DFT results

- O vacancy near the interface of amorphous HfO₂ on one-layer MoS₂, 3-coordinated site (all Hf) in amorphous HfO₂, 5.0 Å away from interface 2: HISS (remark: one site in one model; shallow levels aren't counted; the defect moves or rebonds away from this site; a lower structure may be missing) equilibrium defect charge for any Fermi-level position within the band gap of monolayer MoS₂ 2 e